{"compound": "MgP₂H₁₀O₁₀", "space_group": "#2", "system": "germanium incorporated on the phosphorus sublattice (Ge(P)), 1/4 substitution", "method": "mBEEF", "net magnetic moment of the simulation cell (spin only) [Bohr magnetons]": 1, "largest single-site spin moment (m_max) [Bohr magnetons]": 0.110}
{"compound": "benitoite-type BaSi₄O₉", "system": "cobalt incorporated on the silicon sublattice (Co(Si)) (6-fold site), 1/8 substitution", "method": "PBEsol+SOC", "net magnetic moment of the simulation cell (spin only) [Bohr magnetons]": 0.997, "largest single-site spin moment (m_max) [Bohr magnetons]": 0.727, "largest orbital moment magnitude on any atom [Bohr magnetons]": 0.431}
{"compound": "K₂TeBr₄I₂", "space_group": "#87", "system": "neutral iodine-on-tellurium antisite (I(Te)), 36 atoms per supercell", "method": "HLE16", "net magnetic moment of the simulation cell (spin only) [Bohr magnetons]": 1.007, "largest single-site spin moment (m_max) [Bohr magnetons]": 0.268}
{"compound": "cadmium cyanamide", "space_group": "#166", "system": "chromium incorporated on the cadmium sublattice (Cr(Cd)), 1/8 substitution", "method": "GGA-PBEsol", "net magnetic moment of the simulation cell (spin only) [Bohr magnetons]": 3.981, "largest single-site spin moment (m_max) [Bohr magnetons]": 3.150}
{"compound": "half-Heusler TiPtGe", "space_group": "F-43m", "system": "Cr substituting for Ti, 1 in 8", "method": "BEEF-vdW", "net magnetic moment of the simulation cell (spin only) [Bohr magnetons]": 2, "largest single-site spin moment (m_max) [Bohr magnetons]": 2.586}
{"compound": "HfGe₂SiO₈", "space_group": "#6", "system": "neutral vacancy on the silicon sublattice (V(Si)), 48 atoms per supercell", "method": "r²SCAN+D3(BJ)", "net magnetic moment of the simulation cell (spin only) [Bohr magnetons]": 4, "largest single-site spin moment (m_max) [Bohr magnetons]": 0.661}
{"compound": "germanium diselenide", "space_group": "#122", "system": "bismuth incorporated on the germanium sublattice (Bi(Ge)), 1/16 substitution", "method": "LDA", "remark": "doubtful: the moment doesn't fit the electron count, so bands are partly filled on this k-mesh", "net magnetic moment of the simulation cell (spin only) [Bohr magnetons]": 0.755, "largest single-site spin moment (m_max) [Bohr magnetons]": 0.154}
{"compound": "AcRhH6", "space_group": "R-3m", "system": "Ni substituting for Rh, 1 in 4", "method": "r²SCAN", "remark": "doubtful: the moment doesn't fit the electron count, so bands are partly filled on this k-mesh", "net magnetic moment of the simulation cell (spin only) [Bohr magnetons]": 0.627, "largest single-site spin moment (m_max) [Bohr magnetons]": 0.225}